## bare (111)-oriented copper surface, surface Cu atom (bonded to 9 Cu, and to Sb of the adsorbate; level with the adsorbate-free surface's top heavy atom; one of 3 alike) beside reacted SbCl3 (split into Sb (on Cu) and 3 × Cl (on Cu)), adsorbed at a surface density of 1.14 × 10¹⁴ per cm²
PBEsol ΔSCF on r2SCAN+rVV10 geometries results
remark: its lab check passed, but had no case like this; other products may be lower
Cu 2p3/2 BE (vs. E_F, one-point calibration to experiment): 932.90 eV
copper 2p3/2 core-electron binding energy shift (ΔCEBE) from the same level in the substrate: 0.09 eV